Computed values

| Crystal | Space group | Method | Result |
|---|---|---|---|
| C18H26CuN4O4 | P-1, triclinic | r2SCAN+rVV10 | Curie-Weiss temperature θCW -0.41 K |
| BaIr2In3 | Cmcm | r2SCAN | mean atomic volume 23.6 A^3/atom |
| AuSc6S4 | Cmcm | r2SCAN | occupation n_5d per Au atom 9.5; centre of gravity of the occupied Au 5d states with respect to the Fermi energy -5.14 eV; occupation n_3d per Sc atom 1.9; centre of gravity of the occupied Sc 3d states with respect to the Fermi energy -2.85 eV; occupation n_3p per S atom 4.8; centre of gravity of the occupied S 3p states with respect to the Fermi energy -5.57 eV |
| intermetallic MgCuGa | Imma, orthorhombic | r2SCAN | average Bader charge of Mg 1.58 e; average Bader charge of Cu -0.79 e; average Bader charge of Ga -0.79 e |
| CH6CaN2O10Re2 | P-1, triclinic | r2SCAN+rVV10 | calculated band-gap energy 3.76 eV |
| HfZr2CoCu2Al3 | Amm2, orthorhombic | r2SCAN | occupation n_3d per Cu atom 9.6; centre of gravity of the occupied Cu 3d states with respect to the Fermi energy -3.55 eV; occupation n_3p per Al atom 2.5; centre of gravity of the occupied Al 3p states with respect to the Fermi energy -2.90 eV |
| (HCl)2(Br2) | P-1, triclinic | r2SCAN+rVV10 | mean atomic volume 22.9 A^3/atom |
| intermetallic Zr2CuAl3 | R-3m, rhombohedral | r2SCAN | ΔEf -0.57 eV/atom |